Simulation summary

[r²SCAN] lanthanum lutetium oxide (No. 11), (010) surface plane, film thickness 5.6 Å: average nearest-neighbor distance ⟨dNN⟩ = 2.185 Å, slab thickness between the outermost nuclei = 4.160 Å, closest atom–atom distance = 2.106 Å
[PBEsol] wurtzite-derived magnesium germanium nitride, (010) surface plane, film thickness 13.3 Å: average nearest-neighbor distance ⟨dNN⟩ = 1.888 Å, slab thickness between the outermost nuclei = 11.91 Å, closest atom–atom distance = 1.748 Å
[PBEsol] AuInSn (No. 166), (11-20) surface plane, film thickness 4.7 Å (remark: doubtful): DOS near EF (about ±0.2 eV) = 0.505 states/eV per atom
[LDA] LaSbTe (No. 129), (100) surface plane, film thickness 6.5 Å: work function = 4.5 eV